Simulation summary

Calculations on As on Ga's site near the interface of Al2O3 on cation-terminated In0.5Ga0.5As(001) (0.6 Å into the In0.5Ga0.5As from interface 1, the upper cation-terminated (001) face of In0.5Ga0.5As against Al2O3, at a site bonded to 2 As + 2 O) with r2SCAN (remark: one site in one model; one charge is only metastable; not converged with the cell's size; the same calculation in HSE06 missed its lab check) yield a trap energy ET − EV for the +2/+1 transition, with respect to the In₀.₅Ga₀.₅As valence band of 0.21 eV, a trap energy ET − EV for the +1/0 transition, with respect to the In₀.₅Ga₀.₅As valence band of -0.01 eV and a trap energy ET − EV for the 0/-1 transition, with respect to the In₀.₅Ga₀.₅As valence band of 1.39 eV.
Calculations on V_As near the interface of coherently strained In₀.₅Al₀.₅As on In₀.₅Ga₀.₅As(001) (2.2 Å into In₀.₅Al₀.₅As from interface no. 1, site having 2 Al and 2 In atoms as bonding partners) with r2SCAN (remark: one site in one model; one charge is only metastable; includes a wider rearrangement of the stack; the same calculation in HSE06 missed its lab check) yield a trap energy ET − EV for the -1/-2 transition, with respect to the In₀.₅Ga₀.₅As valence band of 1.01 eV.
Calculations on V_As near the interface of coherently strained In₀.₅Ga₀.₅As on InP(001) (0.8 Å into In₀.₅Ga₀.₅As from interface no. 1, site having 1 Ga and 3 In atoms as bonding partners) with HSE06 (remark: one site in one model; one charge is only metastable; this method missed its lab check) yield a trap energy ET − EV for the +1/0 transition, with respect to the In₀.₅Ga₀.₅As valence band of 0.69 eV, a distance below the In₀.₅Ga₀.₅As CBM of the Fermi level at which charge states +1 and 0 have equal formation energy of -0.17 eV, a trap energy ET − EV for the +1/0 transition, with respect to the InP valence band of 1.15 eV, a distance below the InP CBM of the Fermi level at which charge states +1 and 0 have equal formation energy of 0.17 eV, a trap energy ET − EV for the +1/-1 transition, with respect to the In₀.₅Ga₀.₅As valence band of 0.63 eV and a distance below the In₀.₅Ga₀.₅As CBM of the Fermi level at which charge states +1 and -1 have equal formation energy of -0.11 eV.